formula & case & theory & remark & energy at the Si site in bulk Si$_{0.5}$Ge$_{0.5}$ relative to the main interface site [eV] & solute energy measured from the principal interface site (substitutional for Si, third Si$_{0.5}$Ge$_{0.5}$ atomic plane) [eV] & solute energy measured from the principal interface site (substitutional for Si, third PtSi atomic plane) [eV] & site energy w.r.t. the main interface site (substituting for Si, 4th PtSi atomic layer) [eV] & energy at the Si site in bulk PtSi relative to the main interface site [eV] \\
\hline
Ga in place of Ge or Si at the interface of PtSi(110) on Si0.5Ge0.5(111) & 1.25×10¹⁴ per cm² & HSE06 & an idealized interface; the same calculation in r2SCAN failed its lab check & 1.04 & 0.91 & 0.06 & 0.00 & -0.07 \\